First-principles data

bare Cu(111), ordered monolayer of the thiol C8H18S (R-SH → RS* + ½ H2, R = octyl), 4.55 molecules per nm², 1 per cell
functional: BEEF-vdW on rev-vdW-DF2 geometries
remark: this kind of calculation missed its lab check; without the metal adatoms that real thiolates bind; such changes were mostly too negative
work function shift ΔΦ on coating: -0.90 eV

bare α-Al2O3(0001) slab, ordered monolayer of the sulfonic acid C4H10O3S (R-SO3H → RSO3* + H*, R = butyl, H* on a surface anion), 2.56 × 10¹⁴ molecules/cm², 1 per cell
functional: BEEF-vdW on rev-vdW-DF2 geometries
remark: this kind of calculation missed its lab check; such changes were mostly too negative
work function change upon coating (vacuum level shift, no band bending): 0.18 eV